First-principles data

Q: What does r2SCAN+rVV10 give for ZnBrCl [Cmc2_1, #36]?
A: The layer spacing in the crystal is 7.12 Å and the shortest contact between layers is 3.67 Å.

Task: estimate the r²SCAN result for a (011)-oriented MoNa4O2N2 surface [P-1, #2] (Na termination above Na and N, from the bulk band edges).
Answer: electron affinity 0.74 eV